Simulation summary

DFT (PBEsol) gives indium substituting for magnesium in ordered Mg0.5Zn0.5S (space group P-4m2) (1 in every 8 substituted) a substitution energy of 2.9 eV.
HSE06 hybrid DFT gives the (100) facet of V7Si (space group I4/mmm) (thickness t = 6.3 Å) (remark: doubtful: it includes the strain energy of another functional's geometry) a γ_surf of 2.8 J/m².
LDA+U predicts that PbCuF4 (space group C2/m) has a calculated energy band gap of 1.8 eV.
optB86b-vdW gives Au substituting for Pd (site 1 of 4) in NbPd9Ag2 (space group P4/mmm) (1 in 18) an electronic DOS in a window of about ±0.4 eV centered on the Fermi energy of 0.839 states/eV per atom.
r2SCAN+SOC gives the (100) facet of Pd2Au3Sn2 (space group C2/m) (thickness t = 13.8 Å) a vacuum work function of 4.5 eV.
DFT (PBEsol) gives Si6CSn3Ge2 (space group C2) an E_f of 0.2 eV per atom.
HSE06 hybrid DFT predicts that the (110) surface of TiTaNbRu3 (space group P4mm) (6.5 Å film) has a vacuum work function of 4.6 eV.
DFT-LDA gives the (10-10) surface of K2AgNiBr6 (space group R-3) (6.3 Å film) a largest local spin magnetic moment μ_spin of 1.400 Bohr magnetons.
DFT-LDA gives Mg3ZnC4N8 (space group R-3m) an electron effective mass of 0.64 mₑ.
r2SCAN+D3(BJ) gives a nanosheet of PtSSe (space group R-3m) (number of layers: 4) a VBM depth below vacuum of 5.8 eV.
DFT (PBEsol) predicts that the (010) facet of La4CoCl5 (space group C2/m) (thickness t = 8.7 Å) has a γ_surf of 0.6 J/m².
MS1 predicts that lutetium substituting for chromium in C11b Cr2Al (1 in every 18 substituted) has an electronic DOS in a window of about ±0.4 eV centered on the Fermi energy of 0.675 states/eV per atom.
r2SCAN meta-GGA predicts that gold substituting for cadmium in chalcopyrite CdSiAs2 (1 in every 10 substituted) has a substitution energy of 1.1 eV.
RS-DDH gives Bi substituting for Ti in orthorhombic CaTiO3 (space group Pnma) (1 in 8) a calculated maximum bandgap in the neighbourhood of the Fermi energy of 1.861 eV and a calculated E_LUMO − E_HOMO of 0.000 eV. In the lab, undoped CaTiO3 (Pnma) shows a band gap of 3.4 eV (ceramic, approximate).
r2SCAN meta-GGA predicts that Fe6BGe2 (space group P-62m) has an E_f of -0.1 eV per atom.
DFT (PBEsol) gives a neutral hydrogen interstitial in CsPd2F5 (space group C2/c) (32 atoms per supercell, pure elements as reference) a ΔE_f of -0.8 eV.
DFT (PBEsol) predicts that the (010) facet of SrBiO2Br (space group P21/m) (thickness t = 6.4 Å) (remark: doubtful: the cell's symmetry or starting geometry may have kept it from a lower structure) has a γ_surf of 0.5 J/m².
HSE06 hybrid DFT gives a neutral N interstitial in Sc2HfIr9 (space group P4/mmm) (24-atom cell, from the pure elements) (remark: doubtful: it includes the strain energy of another functional's geometry) a ΔE_f of 0.6 eV.
MACE-MPA-0 (machine-learned potential) predicts that Mn2Fe2CoPd2Ni (space group Fmmm) has an arithmetic mean of the Voigt and Reuss shear moduli of 70.09 GPa, a Hill-averaged Young's modulus of 181.8 GPa, a largest normal-mode wavenumber at the simulation cell's Brillouin-zone center of 261.4 cm-1, a ν (Hill average) of 0.297, a polycrystalline P-wave velocity of 5.269 km/s and a transverse elastic wave velocity in the polycrystal of 2.833 km/s.
DFT (PBEsol) predicts that a neutral hafnium antisite on the tellurium site in Hf3Te (space group P1) (32 atoms per supercell) has an electronic DOS in a window of about ±0.4 eV centered on the Fermi energy of 0.745 states/eV per atom.
r2SCAN meta-GGA gives a neutral magnesium vacancy defect (site 1 of 3) in CaMg5Se6 (space group C2/m) (36 atoms per supercell, pure elements as reference) a ΔE_f of 5.0 eV.
AM05 gives YSi (space group P21/m) an electronic DOS in a window of about ±0.4 eV centered on the Fermi energy of 0.547 states/eV per atom.
AM05 predicts that the (110) surface of In2PAs (space group Pca21) (10.3 Å film) has an EA of 4.2 eV.
r2SCAN meta-GGA predicts that magnesium substituting for silver (next to 12 Ag) in PtAg3 (space group P-6m2) (doped with 8.33% magnesium) has a unit-cell parameter a of 2.833 Å, a length of lattice vector c of 9.527 Å, a mean distance between the dopant and its 12 nearest neighbours of 2.867 Å and a per-atom volume change ΔV/V_0 of -0.131 %.
r2SCAN+D3(BJ) predicts that SrMg2I6 (space group C2/m) has a hole conductivity effective mass (directional harmonic mean) of 0.754 mₑ.
DFT (PBEsol) predicts that ZrAu2Al (space group P63/mmc) has an electronic DOS in a window of about ±0.2 eV centered on the Fermi energy of 0.500 states/eV per atom, an arithmetic mean of the Voigt and Reuss shear moduli of 56.89 GPa, a Hill-averaged Young's modulus of 151.8 GPa, a C11 of 223.6 GPa, a C12 of 126.4 GPa and a C13 of 107.2 GPa.
vdW-DF3-opt1 gives the (11-20) surface of Mo4GaGeC2 (space group P-6m2) (7.7 Å film) (remark: doubtful: it includes the strain energy of another functional's geometry) a γ_surf of 2.4 J/m².
r2SCAN meta-GGA predicts that a nanosheet of In2PbF4 has a unit-cell parameter a of 4.075 Å and a vertical distance between the top and bottom atoms of 5.821 Å.
MACE-MPA-0 (machine-learned potential) gives Sc3AlSe4Te2 (space group C2) an arithmetic mean of the Voigt and Reuss shear moduli of 24.79 GPa, a Hill-averaged Young's modulus of 60.33 GPa, a largest normal-mode wavenumber at the simulation cell's Brillouin-zone center of 273.1 cm-1, an enthalpy of mixing ΔH_mix from the Immm end members Sc2Se2Te and Al2Se2Te of 15.26 meV atom⁻¹, a ν (Hill average) of 0.217 and a polycrystalline P-wave velocity of 3.885 km/s.
r2SCAN+rVV10+SOC predicts that a sheet of Hf2ZrNbS8 (space group Pm) (2 layers) has a vacuum work function of 5.5 eV.
DFT (PBEsol) gives the (010) facet of IrGaGe2 (space group Cmcm) (thickness t = 12.8 Å) a vacuum work function of 4.6 eV.
MS0 gives bromine substituting for selenium in Cd2Hg2SeTe3 (space group Pm) (doped with 16.7% bromine) a calculated E_LUMO − E_HOMO of 0.000 eV.